When the barium–platinum anti-site defect pair in barium platinum oxide Ba5Pt2O9 in P321, trigonal (charge: 0) is calculated with r²SCAN, the energy to exchange two nearby atoms is 0.13 eV.

When the calcium–copper anti-site defect pair in CuCaSeF in P4/nmm, tetragonal (charge: 0) is calculated with r²SCAN (remark: ends as another defect, in which an exchanged atom lies far from the site that it was given), the energy to exchange two nearby atoms is 3.78 eV.

We ran r²SCAN on the hafnium–titanium anti-site defect pair in hafnium titanium nitride HfTi5N5 in C2/m, monoclinic (charge: 0) and found that its energy to exchange two nearby atoms is 0.13 eV.

We ran r²SCAN on S and Zn on each other's sites in ZnS in P63mc (charge: 0) and found that its energy to exchange two nearby atoms is 7.10 eV.

When the boron–titanium anti-site defect pair in FeB-type TiB (charge: 0) is calculated with r²SCAN, the energy to exchange two nearby atoms is 7.62 eV.

When the aluminum–molybdenum anti-site defect pair in aluminum molybdenum oxide AlMoO3 in P21/m, monoclinic (charge: 0) is calculated with r2SCAN+U, the energy to exchange two nearby atoms is 2.05 eV.

We ran r²SCAN on the potassium–silicon anti-site defect pair in potassium silicide KSi in P-43n, cubic (charge: 0) (remark: ends as another defect, in which an exchanged atom lies far from the site that it was given) and found that its energy to exchange two nearby atoms is 1.97 eV.

We ran r²SCAN on the yttrium–zinc anti-site defect pair in ZnYAsO in P4/nmm, tetragonal (charge: 0) and found that its energy to exchange two nearby atoms is 4.53 eV.

When the arsenic–copper anti-site defect pair in strontium copper arsenide SrCuAs in P63/mmc, hexagonal (charge: 0) is calculated with r²SCAN, the energy to exchange two nearby atoms is 2.87 eV.

We ran r²SCAN on the copper–vanadium anti-site defect pair in brannerite-type V2CuO6 in C2/m, monoclinic (charge: 0) and found that its energy to exchange two nearby atoms is 2.35 eV.

We ran r2SCAN+rVV10 on the oxygen–sulfur anti-site defect pair in Bi2OS2 in P4/nmm, tetragonal (charge: 0) and found that its energy to exchange two nearby atoms is 2.01 eV.

We ran r²SCAN on the scandium–tellurium anti-site defect pair in Sc6TeO12 in R-3, rhombohedral (charge: 0) and found that its energy to exchange two nearby atoms is 2.66 eV.